DFT results

When a sheet of AgBr is calculated with r2SCAN, the mean in-plane stiffness (2D Young's modulus) is 8.17 N/m.
We ran r2SCAN on a sheet of Bi and found that its mean in-plane stiffness (2D Young's modulus) is 23.95 N/m.
When a two-dimensional crystal of CaAl2S4 (calcium thioaluminate) is calculated with SevenNet-l3i5 (machine-learned potential), the mean in-plane stiffness (2D Young's modulus) is 89.43 N/m.
We ran PBE on a two-dimensional crystal of CdZnF4 and found that its mean in-plane stiffness (2D Young's modulus) is 40.92 N/m.